When Pd2InSn2 [Pmmn] is calculated with r2SCAN, the Im ε_inter at ħω = 3 eV is 9.8 and the Im ε_inter at ħω = 5 eV is 7.6.

When Yb2CoRuO6 [No. 2] is calculated with r²SCAN+U, the ρ × λ (worst axis) is 180 ×10⁻¹⁶ Ω m² and the spin polarisation of the current is -100 %.